Relaxed structures from a DFT study of the reaction SiH2Cl2(g) → SiH2Cl* + Cl* (dissociative adsorption; SiH2Cl goes to the Al rest atom and Cl to the Al adatom) at an adatom and the nearest rest atom (bare Al and bare Al) on clean AlN(0001)-2×2 with Al adatoms

They can include metastable forms, forms that only their symmetry keeps from distorting, and reference structures, such as a clean host or a free molecule. Many lattices were held, and may come from another functional. Learned potentials proposed many of the starting structures, and made any amorphous part.

A slab (51 Al, 3 B, 2 Cl, 9 F, 11 H, 48 N and 1 Si atoms), relaxed in r2SCAN+rVV10 with the first 45 atoms held:
125
Lattice="10.7519 0 0 -5.3759 9.3114 0 0 0 30" pbc="T T F"
F 3.006 1.156 6
F 8.248 2.026 6
F -0.502 3.026 6
F -2.37 4.259 6
F 2.872 5.129 6
F 4.874 6.13 6
F 3.006 7.363 6
F -2.504 8.233 6
F -0.502 9.234 6
B 3.584 0 6.457
B -1.792 3.104 6.457
B 3.584 6.208 6.457
H 8.96 0 6.987
H 0.896 1.552 6.987
H 6.272 1.552 6.987
H 3.584 3.104 6.987
H 0.896 4.656 6.987
H 6.272 4.656 6.987
H -1.792 6.208 6.987
H -4.48 7.76 6.987
H 0.896 7.76 6.987
N 3.584 0 7.997
N 8.96 0 7.997
N 0.896 1.552 7.997
N 6.272 1.552 7.997
N -1.792 3.104 7.997
N 3.584 3.104 7.997
N 0.896 4.656 7.997
N 6.272 4.656 7.997
N -1.792 6.208 7.997
N 3.584 6.208 7.997
N -4.48 7.76 7.997
N 0.896 7.76 7.997
Al 1.792 0 8.585
Al 7.168 0 8.585
Al -0.896 1.552 8.585
Al 4.48 1.552 8.585
Al 1.792 3.104 8.585
Al 7.168 3.104 8.585
Al -0.896 4.656 8.585
Al 4.48 4.656 8.585
Al -3.584 6.208 8.585
Al 1.792 6.208 8.585
Al -0.896 7.76 8.585
Al 4.48 7.76 8.585
N 9.856 1.543 10.464
N 4.486 1.555 10.466
N 1.788 3.097 10.458
N 7.156 3.109 10.473
N -0.897 4.663 10.467
N 4.493 4.655 10.468
N 1.784 6.218 10.468
N 7.168 6.206 10.468
N -0.885 7.752 10.473
N 4.486 7.77 10.476
N -3.592 9.307 10.464
N 1.79 9.31 10.468
Al 8.958 0.004 11.101
Al 0.887 1.536 11.088
Al 6.275 1.555 11.093
Al 3.59 3.107 11.065
Al 8.958 3.099 11.069
Al 0.895 4.663 11.066
Al 6.275 4.658 11.115
Al -1.791 6.212 11.094
Al 3.585 6.209 11.066
Al -4.476 7.76 11.101
Al 0.897 7.763 11.115
Al -1.795 9.307 11.069
N 3.585 3.112 12.926
N 0.902 4.661 12.927
N 8.949 0.008 12.979
N 0.881 1.526 12.966
N 6.276 1.556 12.967
N 8.957 3.095 12.951
N 6.276 4.665 13.022
N -1.79 6.213 12.968
N 3.581 6.204 12.95
N -4.468 7.754 12.979
N 0.901 7.767 13.023
N -1.798 9.304 12.951
Al 4.469 1.555 13.549
Al 1.787 3.095 13.498
Al 7.173 0.033 13.62
Al 9.843 1.555 13.612
Al 7.183 3.089 13.6
Al -0.888 4.648 13.551
Al 4.454 4.655 13.576
Al -3.559 6.229 13.62
Al 1.804 6.185 13.576
Al -0.917 7.765 13.602
Al 4.479 7.759 13.573
Al -3.576 9.302 13.611
N 1.776 3.075 15.335
N 4.447 1.575 15.384
N -0.86 4.639 15.386
N 4.476 7.754 15.404
N 7.149 0.049 15.535
N 9.84 1.557 15.515
N 7.175 3.109 15.504
N 4.451 4.645 15.491
N -3.534 6.216 15.534
N 1.796 6.178 15.492
N -0.896 7.769 15.506
N -3.572 9.3 15.514
Al 6.263 4.671 15.881
Al 0.913 7.761 15.88
Al 0.896 1.552 15.985
Al 3.538 3.076 16.063
Al 0.896 4.601 16.063
Al 3.606 0.043 16.195
Al 6.181 1.614 16.209
Al -1.767 3.143 16.195
Al -1.695 6.16 16.21
Al 3.595 6.228 16.182
Al 6.252 7.759 16.181
Al 3.593 9.295 16.181
H 1.119 1.941 17.721
Al 4.475 7.753 17.995
Si 1.906 3.296 18.055
Al 4.626 1.197 18.306
Al -1.286 4.604 18.308
H 1.847 3.186 19.537
Cl 4.513 1.409 20.398
Cl -1.027 4.607 20.398

A slab (51 Al, 3 B, 2 Cl, 9 F, 11 H, 48 N and 1 Si atoms), relaxed in r2SCAN+rVV10 with the first 45 atoms held:
125
Lattice="10.7519 0 0 -5.3759 9.3114 0 0 0 30" pbc="T T F"
F 3.006 1.156 6
F 8.248 2.026 6
F -0.502 3.026 6
F -2.37 4.259 6
F 2.872 5.129 6
F 4.874 6.13 6
F 3.006 7.363 6
F -2.504 8.233 6
F -0.502 9.234 6
B 3.584 0 6.457
B -1.792 3.104 6.457
B 3.584 6.208 6.457
H 8.96 0 6.987
H 0.896 1.552 6.987
H 6.272 1.552 6.987
H 3.584 3.104 6.987
H 0.896 4.656 6.987
H 6.272 4.656 6.987
H -1.792 6.208 6.987
H -4.48 7.76 6.987
H 0.896 7.76 6.987
N 3.584 0 7.997
N 8.96 0 7.997
N 0.896 1.552 7.997
N 6.272 1.552 7.997
N -1.792 3.104 7.997
N 3.584 3.104 7.997
N 0.896 4.656 7.997
N 6.272 4.656 7.997
N -1.792 6.208 7.997
N 3.584 6.208 7.997
N -4.48 7.76 7.997
N 0.896 7.76 7.997
Al 1.792 0 8.585
Al 7.168 0 8.585
Al -0.896 1.552 8.585
Al 4.48 1.552 8.585
Al 1.792 3.104 8.585
Al 7.168 3.104 8.585
Al -0.896 4.656 8.585
Al 4.48 4.656 8.585
Al -3.584 6.208 8.585
Al 1.792 6.208 8.585
Al -0.896 7.76 8.585
Al 4.48 7.76 8.585
N 1.786 0.009 10.472
N 7.166 0.001 10.46
N -0.887 1.545 10.474
N 4.485 1.56 10.475
N 1.791 3.098 10.468
N 7.156 3.104 10.47
N 4.487 4.645 10.47
N -0.892 4.661 10.469
N 1.784 6.211 10.466
N 7.165 6.205 10.462
N -0.888 7.755 10.462
N 4.483 7.772 10.467
Al 8.954 0.004 11.093
Al 0.894 1.55 11.115
Al 6.273 1.55 11.101
Al 3.584 3.104 11.097
Al 8.954 3.1 11.065
Al 0.9 4.658 11.081
Al 6.272 4.651 11.103
Al -1.788 6.215 11.079
Al 3.587 6.207 11.058
Al -4.478 7.768 11.078
Al 0.895 7.763 11.098
Al -1.787 9.308 11.074
N 8.944 3.097 12.949
N -1.79 6.216 12.946
N 3.596 6.207 12.934
N -4.468 7.772 12.944
N 8.945 0.008 12.967
N 6.277 1.545 12.977
N 0.891 1.553 13.029
N 3.573 3.109 12.979
N 0.907 4.658 12.952
N 6.273 4.654 12.998
N 0.899 7.765 12.976
N -1.781 9.299 12.957
Al -0.899 4.654 13.532
Al 4.481 1.542 13.582
Al 9.815 1.554 13.59
Al 1.789 3.129 13.595
Al 7.165 3.084 13.604
Al 4.467 4.667 13.58
Al -3.573 6.233 13.557
Al 1.812 6.215 13.562
Al -0.89 7.751 13.609
Al 4.486 7.766 13.552
Al -3.553 9.289 13.594
Al 1.789 9.308 13.629
N 4.463 1.567 15.423
N -0.883 4.637 15.369
N -3.574 6.246 15.433
N 1.836 6.202 15.426
N 4.503 7.776 15.378
N 9.812 1.569 15.509
N 1.772 3.115 15.53
N 7.157 3.1 15.517
N 4.477 4.65 15.495
N -0.88 7.721 15.496
N -3.545 9.307 15.5
N 1.785 9.297 15.518
Al 0.871 1.522 15.848
Al 6.293 4.7 15.911
Al 3.594 3.081 16.041
Al -1.796 3.164 16.13
Al 0.86 4.717 16.095
Al -1.792 6.157 16.119
Al 3.609 6.253 16.134
Al 0.916 7.714 16.086
Al 6.232 1.519 16.235
Al 6.265 7.767 16.152
Al -1.726 9.299 16.222
Al 3.582 9.273 16.17
H 0.685 7.309 17.847
Al 4.513 7.749 17.964
Al 4.858 0.878 18.345
Cl 3.559 3.027 18.269
Al -1.526 4.67 18.266
Si 0.547 5.734 18.364
H 1.765 5.788 19.214
Cl 5.015 0.531 20.427

A slab (51 Al, 3 B, 2 Cl, 9 F, 11 H, 48 N and 1 Si atoms), relaxed in r2SCAN+rVV10 with the first 45 atoms held:
125
Lattice="10.7519 0 0 -5.3759 9.3114 0 0 0 30" pbc="T T F"
F 3.006 1.156 6
F 8.248 2.026 6
F -0.502 3.026 6
F -2.37 4.259 6
F 2.872 5.129 6
F 4.874 6.13 6
F 3.006 7.363 6
F -2.504 8.233 6
F -0.502 9.234 6
B 3.584 0 6.457
B -1.792 3.104 6.457
B 3.584 6.208 6.457
H 8.96 0 6.987
H 0.896 1.552 6.987
H 6.272 1.552 6.987
H 3.584 3.104 6.987
H 0.896 4.656 6.987
H 6.272 4.656 6.987
H -1.792 6.208 6.987
H -4.48 7.76 6.987
H 0.896 7.76 6.987
N 3.584 0 7.997
N 8.96 0 7.997
N 0.896 1.552 7.997
N 6.272 1.552 7.997
N -1.792 3.104 7.997
N 3.584 3.104 7.997
N 0.896 4.656 7.997
N 6.272 4.656 7.997
N -1.792 6.208 7.997
N 3.584 6.208 7.997
N -4.48 7.76 7.997
N 0.896 7.76 7.997
Al 1.792 0 8.585
Al 7.168 0 8.585
Al -0.896 1.552 8.585
Al 4.48 1.552 8.585
Al 1.792 3.104 8.585
Al 7.168 3.104 8.585
Al -0.896 4.656 8.585
Al 4.48 4.656 8.585
Al -3.584 6.208 8.585
Al 1.792 6.208 8.585
Al -0.896 7.76 8.585
Al 4.48 7.76 8.585
N 1.781 0.007 10.465
N 9.856 1.548 10.465
N 4.487 1.564 10.466
N 1.793 3.109 10.458
N 7.159 3.106 10.474
N -0.89 4.659 10.476
N 4.492 4.65 10.473
N 1.784 6.21 10.473
N 7.169 6.198 10.462
N -0.883 7.747 10.468
N 4.479 7.767 10.466
N 1.788 9.306 10.467
Al -1.787 9.309 11.045
Al 8.959 0.005 11.09
Al 0.888 1.565 11.087
Al 6.275 1.552 11.093
Al 3.583 3.109 11.09
Al 8.957 3.1 11.081
Al 6.273 4.649 11.115
Al 0.901 4.659 11.101
Al -1.789 6.207 11.089
Al 3.584 6.204 11.071
Al 0.899 7.755 11.115
Al 6.271 7.756 11.065
N -4.472 7.751 12.926
N -1.788 9.302 12.914
N 8.956 0.008 12.963
N 6.277 1.544 12.967
N 0.883 1.578 12.964
N 3.577 3.11 12.962
N 8.951 3.096 12.968
N 6.278 4.649 13.023
N 0.908 4.658 12.978
N -1.795 6.211 12.963
N 3.588 6.202 12.954
N 0.901 7.753 13.023
Al 1.791 0.008 13.491
Al 4.47 1.544 13.548
Al 4.49 7.763 13.549
Al 7.182 0.014 13.608
Al 9.844 1.552 13.609
Al 1.799 3.113 13.614
Al 7.176 3.069 13.615
Al -0.896 4.652 13.574
Al 4.459 4.654 13.6
Al -3.574 6.229 13.583
Al 1.82 6.186 13.614
Al -0.921 7.763 13.577
N 1.779 0.027 15.33
N 4.449 1.526 15.382
N -0.899 4.659 15.405
N 4.518 7.773 15.383
N 9.841 1.546 15.511
N 1.804 3.113 15.513
N 7.15 3.051 15.532
N 4.481 4.646 15.503
N -3.579 6.234 15.497
N 1.846 6.197 15.53
N -0.923 7.769 15.493
N 1.8 9.302 15.51
Al 6.29 4.651 15.88
Al 0.889 7.739 15.884
Al 0.897 1.549 15.982
Al 3.539 0.026 16.065
Al -4.478 7.813 16.06
Al 6.179 1.487 16.21
Al -1.783 3.117 16.18
Al 3.606 3.06 16.188
Al 0.879 4.655 16.177
Al -1.779 6.185 16.185
Al 3.684 6.254 16.21
Al 3.612 9.27 16.191
H 1.119 1.161 17.72
Al -0.892 4.655 17.995
Si -3.472 9.115 18.053
Al 4.609 1.91 18.302
Al 4.102 7.818 18.303
H -3.531 9.219 19.534
Cl 4.434 1.737 20.394
Cl 4.376 7.839 20.391

A slab (51 Al, 3 B, 2 Cl, 9 F, 11 H, 48 N and 1 Si atoms), relaxed in r2SCAN+rVV10 with the first 45 atoms held:
125
Lattice="10.7519 0 0 -5.3759 9.3114 0 0 0 30" pbc="T T F"
F 3.006 1.156 6
F 8.248 2.026 6
F -0.502 3.026 6
F -2.37 4.259 6
F 2.872 5.129 6
F 4.874 6.13 6
F 3.006 7.363 6
F -2.504 8.233 6
F -0.502 9.234 6
B 3.584 0 6.457
B -1.792 3.104 6.457
B 3.584 6.208 6.457
H 8.96 0 6.987
H 0.896 1.552 6.987
H 6.272 1.552 6.987
H 3.584 3.104 6.987
H 0.896 4.656 6.987
H 6.272 4.656 6.987
H -1.792 6.208 6.987
H -4.48 7.76 6.987
H 0.896 7.76 6.987
N 3.584 0 7.997
N 8.96 0 7.997
N 0.896 1.552 7.997
N 6.272 1.552 7.997
N -1.792 3.104 7.997
N 3.584 3.104 7.997
N 0.896 4.656 7.997
N 6.272 4.656 7.997
N -1.792 6.208 7.997
N 3.584 6.208 7.997
N -4.48 7.76 7.997
N 0.896 7.76 7.997
Al 1.792 0 8.585
Al 7.168 0 8.585
Al -0.896 1.552 8.585
Al 4.48 1.552 8.585
Al 1.792 3.104 8.585
Al 7.168 3.104 8.585
Al -0.896 4.656 8.585
Al 4.48 4.656 8.585
Al -3.584 6.208 8.585
Al 1.792 6.208 8.585
Al -0.896 7.76 8.585
Al 4.48 7.76 8.585
N 1.784 0.007 10.468
N 7.169 -0.001 10.463
N -0.888 1.544 10.467
N 4.483 1.559 10.475
N 1.789 3.101 10.463
N 7.159 3.104 10.474
N 4.485 4.647 10.472
N -0.891 4.66 10.469
N 1.781 6.208 10.466
N 7.166 6.207 10.462
N -0.886 7.757 10.469
N 4.481 7.769 10.469
Al 8.962 0.008 11.099
Al 6.273 1.549 11.092
Al 0.892 1.553 11.11
Al -1.788 3.096 11.071
Al 3.578 3.105 11.093
Al 0.899 4.655 11.097
Al 6.271 4.655 11.096
Al -1.787 6.21 11.077
Al 3.579 6.207 11.064
Al -4.48 7.768 11.081
Al 0.902 7.758 11.1
Al -1.796 9.31 11.073
N -1.789 6.216 12.945
N 3.574 6.202 12.943
N -4.476 7.77 12.949
N 8.959 0.012 12.973
N 6.276 1.543 12.972
N 0.891 1.556 12.999
N 3.569 3.107 12.971
N 8.962 3.09 12.954
N 0.902 4.651 12.972
N 6.273 4.66 12.989
N 0.911 7.759 12.986
N -1.799 9.306 12.964
Al 1.783 0 13.605
Al 7.183 0 13.613
Al 4.475 1.553 13.554
Al 9.853 1.551 13.635
Al 1.78 3.107 13.63
Al 7.181 3.091 13.564
Al -0.902 4.654 13.559
Al 4.46 4.662 13.563
Al -3.571 6.236 13.557
Al 1.798 6.195 13.605
Al -0.888 7.755 13.569
Al 4.478 7.755 13.556
N 4.465 1.552 15.422
N -0.921 4.661 15.394
N -3.569 6.238 15.441
N 4.482 7.74 15.384
N 1.796 0.002 15.5
N 9.85 1.551 15.536
N 1.78 3.112 15.527
N 7.158 3.099 15.459
N 4.475 4.649 15.46
N 1.793 6.191 15.504
N -0.867 7.766 15.454
N 1.805 9.307 15.515
Al 6.286 4.688 15.876
Al 0.917 7.745 16.046
Al -1.783 9.309 16.018
Al 6.275 1.544 16.108
Al -1.805 3.124 16.146
Al 3.572 3.109 16.095
Al -1.791 6.218 16.129
Al 6.251 7.753 16.147
Al 0.892 1.547 16.172
Al 0.843 4.663 16.163
Al 3.596 6.212 16.155
Al 3.619 9.267 16.173
Al -0.969 4.675 17.956
Al 4.509 7.69 17.962
Al 4.86 2.165 18.119
Cl 1.208 1.512 18.328
Cl 0.703 7.971 18.425
Si -1.29 8.916 18.465
H 4.452 0.888 19.345
H -1.977 8.211 19.573

A slab (51 Al, 3 B, 2 Cl, 9 F, 11 H, 48 N and 1 Si atoms), relaxed in r2SCAN+rVV10 with the first 45 atoms held:
125
Lattice="10.7519 0 0 -5.3759 9.3114 0 0 0 30" pbc="T T F"
F 3.006 1.156 6
F 8.248 2.026 6
F -0.502 3.026 6
F -2.37 4.259 6
F 2.872 5.129 6
F 4.874 6.13 6
F 3.006 7.363 6
F -2.504 8.233 6
F -0.502 9.234 6
B 3.584 0 6.457
B -1.792 3.104 6.457
B 3.584 6.208 6.457
H 8.96 0 6.987
H 0.896 1.552 6.987
H 6.272 1.552 6.987
H 3.584 3.104 6.987
H 0.896 4.656 6.987
H 6.272 4.656 6.987
H -1.792 6.208 6.987
H -4.48 7.76 6.987
H 0.896 7.76 6.987
N 3.584 0 7.997
N 8.96 0 7.997
N 0.896 1.552 7.997
N 6.272 1.552 7.997
N -1.792 3.104 7.997
N 3.584 3.104 7.997
N 0.896 4.656 7.997
N 6.272 4.656 7.997
N -1.792 6.208 7.997
N 3.584 6.208 7.997
N -4.48 7.76 7.997
N 0.896 7.76 7.997
Al 1.792 0 8.585
Al 7.168 0 8.585
Al -0.896 1.552 8.585
Al 4.48 1.552 8.585
Al 1.792 3.104 8.585
Al 7.168 3.104 8.585
Al -0.896 4.656 8.585
Al 4.48 4.656 8.585
Al -3.584 6.208 8.585
Al 1.792 6.208 8.585
Al -0.896 7.76 8.585
Al 4.48 7.76 8.585
N 1.787 0.006 10.473
N 7.167 0 10.464
N -0.887 1.542 10.464
N 4.482 1.558 10.478
N 1.792 3.102 10.464
N 7.158 3.101 10.471
N 4.482 4.646 10.47
N -0.889 4.662 10.467
N 1.779 6.21 10.466
N 7.167 6.207 10.456
N -0.888 7.759 10.474
N 4.48 7.769 10.468
Al 3.582 0 11.086
Al 8.96 0.007 11.098
Al 6.271 1.549 11.097
Al 0.892 1.555 11.106
Al -1.786 3.096 11.061
Al 3.579 3.103 11.099
Al 0.901 4.657 11.096
Al 6.27 4.656 11.087
Al -1.789 6.21 11.076
Al 3.577 6.207 11.062
Al -4.481 7.764 11.078
Al 0.902 7.759 11.104
N -1.783 3.089 12.937
N -1.794 6.213 12.944
N 3.57 6.202 12.94
N -4.48 7.763 12.945
N 8.953 0.012 12.972
N 6.272 1.546 12.98
N 0.891 1.56 12.993
N 3.575 3.103 12.983
N 0.907 4.652 12.969
N 6.273 4.663 12.967
N 0.909 7.76 12.994
N -1.796 9.309 12.992
Al 7.189 3.106 13.547
Al -0.899 4.649 13.547
Al 7.18 0.004 13.623
Al 4.483 1.562 13.58
Al 9.851 1.552 13.627
Al 1.783 3.109 13.632
Al 4.471 4.669 13.561
Al -3.579 6.223 13.566
Al 1.798 6.195 13.611
Al -0.888 7.739 13.573
Al 4.472 7.754 13.551
Al -3.612 9.309 13.586
N 7.19 3.115 15.416
N -0.91 4.656 15.375
N 4.482 4.663 15.445
N -3.579 6.224 15.448
N 4.471 7.742 15.376
N 7.169 0.008 15.528
N 4.466 1.541 15.488
N 9.856 1.543 15.524
N 1.79 3.112 15.53
N 1.784 6.196 15.511
N -0.881 7.754 15.473
N -3.602 9.307 15.481
Al -1.814 9.29 15.896
Al 6.287 4.662 15.965
Al 6.316 1.6 16.112
Al -1.787 3.121 16.13
Al 3.582 3.144 16.104
Al -1.802 6.18 16.132
Al 3.593 6.214 16.147
Al 6.236 7.737 16.136
Al 0.908 7.751 16.064
Al 0.89 1.551 16.169
Al 0.836 4.659 16.168
Al 3.618 9.269 16.171
H -1.948 8.808 17.661
Al -0.988 4.657 17.95
Al 4.509 7.688 17.957
Al 4.997 2.421 18.117
Cl 1.256 1.49 18.311
Cl 0.65 8.014 18.42
Si 4.345 0.146 18.724
H -1.646 8.793 19.902

A slab (51 Al, 3 B, 2 Cl, 9 F, 11 H, 48 N and 1 Si atoms), relaxed in r2SCAN+rVV10 with the first 45 atoms held:
125
Lattice="10.7519 0 0 -5.3759 9.3114 0 0 0 30" pbc="T T F"
F 3.006 1.156 6
F 8.248 2.026 6
F -0.502 3.026 6
F -2.37 4.259 6
F 2.872 5.129 6
F 4.874 6.13 6
F 3.006 7.363 6
F -2.504 8.233 6
F -0.502 9.234 6
B 3.584 0 6.457
B -1.792 3.104 6.457
B 3.584 6.208 6.457
H 8.96 0 6.987
H 0.896 1.552 6.987
H 6.272 1.552 6.987
H 3.584 3.104 6.987
H 0.896 4.656 6.987
H 6.272 4.656 6.987
H -1.792 6.208 6.987
H -4.48 7.76 6.987
H 0.896 7.76 6.987
N 3.584 0 7.997
N 8.96 0 7.997
N 0.896 1.552 7.997
N 6.272 1.552 7.997
N -1.792 3.104 7.997
N 3.584 3.104 7.997
N 0.896 4.656 7.997
N 6.272 4.656 7.997
N -1.792 6.208 7.997
N 3.584 6.208 7.997
N -4.48 7.76 7.997
N 0.896 7.76 7.997
Al 1.792 0 8.585
Al 7.168 0 8.585
Al -0.896 1.552 8.585
Al 4.48 1.552 8.585
Al 1.792 3.104 8.585
Al 7.168 3.104 8.585
Al -0.896 4.656 8.585
Al 4.48 4.656 8.585
Al -3.584 6.208 8.585
Al 1.792 6.208 8.585
Al -0.896 7.76 8.585
Al 4.48 7.76 8.585
N 1.783 0.007 10.471
N 7.169 0.001 10.47
N -0.888 1.543 10.473
N 4.486 1.559 10.466
N 1.786 3.097 10.459
N 7.165 3.098 10.467
N 4.489 4.648 10.471
N -0.895 4.657 10.47
N -3.585 6.213 10.457
N 1.779 6.21 10.467
N -0.89 7.758 10.469
N 4.487 7.775 10.471
Al 3.583 6.216 11.048
Al 3.579 0.006 11.074
Al 8.963 0.009 11.105
Al 0.891 1.549 11.119
Al 6.27 1.556 11.099
Al 3.577 3.097 11.078
Al 8.961 3.093 11.084
Al 0.895 4.65 11.085
Al 6.288 4.651 11.08
Al -1.79 6.209 11.077
Al -4.475 7.769 11.096
Al 0.894 7.762 11.098
N 3.566 3.103 12.946
N -1.796 6.211 12.943
N 3.582 6.218 12.927
N 3.578 0.012 12.957
N 8.957 0.008 12.992
N 0.889 1.553 13.013
N 6.268 1.554 12.978
N 8.962 3.084 12.972
N 0.9 4.647 12.955
N 6.304 4.651 12.954
N -4.469 7.768 12.976
N 0.894 7.762 12.989
Al 4.492 4.655 13.476
Al 1.795 6.189 13.548
Al 1.805 0.006 13.631
Al 7.163 0.014 13.595
Al 4.469 1.564 13.591
Al 1.787 3.11 13.62
Al 7.18 3.091 13.61
Al -0.9 4.654 13.559
Al -3.571 6.213 13.577
Al -0.924 7.765 13.558
Al 4.486 7.759 13.56
Al 9.852 1.552 13.655
N 4.521 4.668 15.315
N -0.899 4.658 15.387
N 4.485 7.738 15.437
N -0.924 7.766 15.436
N 1.813 -0.001 15.524
N 4.453 1.604 15.457
N 1.797 3.119 15.514
N 7.173 3.092 15.514
N -3.574 6.21 15.469
N 1.802 6.19 15.451
N 1.758 9.302 15.496
N 9.841 1.518 15.574
Al 0.858 7.724 15.896
Al 6.278 4.661 15.971
Al 3.591 6.165 15.98
Al 3.602 3.177 16.05
Al -1.78 6.205 16.14
Al -4.448 7.748 16.112
Al 3.535 9.257 16.142
Al 3.624 0.019 16.2
Al 0.912 1.555 16.164
Al 6.237 1.565 16.219
Al -1.775 3.137 16.188
Al 0.858 4.658 16.17
H 5.791 4.652 17.712
Al -0.911 4.741 17.977
Si 4.223 4.773 18.03
Al 4.603 7.727 18.005
Al 4.954 0.785 18.332
Cl 1.188 1.499 18.302
H 4.333 4.88 19.517
Cl 4.776 1.066 20.412
